compound  symmetry  method  result
ZrCo2Sn2  Pmmn  r2SCAN  max. atomic-sphere spin moment ms 1.19 μB
LiV2O5  Pmn21  r2SCAN+U  max. atomic-sphere spin moment ms 0.64 μB; energy of the most stable non-altermagnetic spin configuration with respect to the most stable altermagnetic one -19 meV per magnetic atom
Na2ScPaTe4  P2/m  r2SCAN+rVV10  max. atomic-sphere spin moment ms 1.33 μB
Li2MnV(PO4)2(OH)2  P-1  r2SCAN+U  max. atomic-sphere spin moment ms 3.42 μB
LaCuF6  R-3m  r2SCAN  max. atomic-sphere spin moment ms 1.21 μB
Sr2UN3  Fddd  r2SCAN  max. atomic-sphere spin moment ms 0.95 μB; energy of the most stable non-altermagnetic spin configuration with respect to the most stable altermagnetic one -9.4 meV per magnetic atom
GdAgSi  P-62m  r2SCAN  max. atomic-sphere spin moment ms 7.09 μB
Ce6NiBr10  P-1  r2SCAN+rVV10  max. atomic-sphere spin moment ms 1.10 μB
ordered Cs0.5Rb0.5GdTe2  P-6m2  r2SCAN+rVV10  max. atomic-sphere spin moment ms 7.03 μB; energy of the most stable non-altermagnetic spin configuration with respect to the most stable altermagnetic one -1.4 meV per magnetic atom
LaV2Ge2  I4/mmm  r2SCAN  max. atomic-sphere spin moment ms 1.47 μB
MgCdMnCl6  P42nm  r2SCAN+U  max. atomic-sphere spin moment ms 4.50 μB; energy of the most stable non-altermagnetic spin configuration with respect to the most stable altermagnetic one -0.7 meV per magnetic atom
ZrAgAu  P21/m  r2SCAN  max. atomic-sphere spin moment ms 0.29 μB
La2NiSb  Pnma  r2SCAN+rVV10  max. atomic-sphere spin moment ms 0.06 μB; energy of the most stable non-altermagnetic spin configuration with respect to the most stable altermagnetic one -4.7 meV per magnetic atom
SrTiF5  P21/c  r2SCAN+U  max. atomic-sphere spin moment ms 0.70 μB; energy of the most stable non-altermagnetic spin configuration with respect to the most stable altermagnetic one 0.0 meV per magnetic atom
NiRuS4  P21/c  r2SCAN  max. atomic-sphere spin moment ms 1.24 μB; energy of the most stable non-altermagnetic spin configuration with respect to the most stable altermagnetic one -3.3 meV per magnetic atom
Cu3VO6  Cmc21  r2SCAN  max. atomic-sphere spin moment ms 0.64 μB; energy of the most stable non-altermagnetic spin configuration with respect to the most stable altermagnetic one -1.1 meV per magnetic atom
Nb2MnNi9  P4/mmm  r2SCAN  max. atomic-sphere spin moment ms 3.85 μB
LiMnPaSe4  Imma  r2SCAN+rVV10  max. atomic-sphere spin moment ms 4.33 μB; energy of the most stable non-altermagnetic spin configuration with respect to the most stable altermagnetic one -9.4 meV per magnetic atom
Na3HfV2Se6  C2/m  r2SCAN  max. atomic-sphere spin moment ms 2.15 μB
CaFeRhC2  I-4m2  r2SCAN  max. atomic-sphere spin moment ms 1.23 μB
double perovskite Ca2ScOsO6  -  r2SCAN  max. atomic-sphere spin moment ms 1.35 μB; avg. spin splitting (VBM − 1 eV to VBM) 0.017 eV; splitting between spin-up and spin-down bands averaged over the bottom 1 eV of empty states 0.016 eV; energy of the most stable non-altermagnetic spin configuration with respect to the most stable altermagnetic one 0.0 meV per magnetic atom
Cr4Rh3Pt  Pmma  r2SCAN  max. atomic-sphere spin moment ms 2.97 μB; energy of the most stable non-altermagnetic spin configuration with respect to the most stable altermagnetic one -88 meV per magnetic atom
VCr2C2  Cmcm  r2SCAN  max. atomic-sphere spin moment ms 1.83 μB; energy of the most stable non-altermagnetic spin configuration with respect to the most stable altermagnetic one -140 meV per magnetic atom
Pt2VGe  Pmma  r2SCAN  max. atomic-sphere spin moment ms 1.44 μB
RbMnP2O7  P21/c  r2SCAN+U  max. atomic-sphere spin moment ms 3.38 μB; energy of the most stable non-altermagnetic spin configuration with respect to the most stable altermagnetic one -7.3 meV per magnetic atom
LiPdCrO4  Imma  r2SCAN+U  max. atomic-sphere spin moment ms 2.39 μB; energy of the most stable non-altermagnetic spin configuration with respect to the most stable altermagnetic one -9.9 meV per magnetic atom
Y2Mg2Fe  I4/mmm  r2SCAN  max. atomic-sphere spin moment ms 2.66 μB
Sc5TiAl4  P4/mmm  r2SCAN  max. atomic-sphere spin moment ms 1.24 μB
MnRh4Zn5  C2/m  r2SCAN  max. atomic-sphere spin moment ms 3.85 μB
Ti8Bi2Sb  C2/m  r2SCAN  max. atomic-sphere spin moment ms 1.08 μB
CaReBr6  R-3  r2SCAN+rVV10  max. atomic-sphere spin moment ms 1.93 μB
V4CoPt5  Pmmm  r2SCAN  max. atomic-sphere spin moment ms 1.93 μB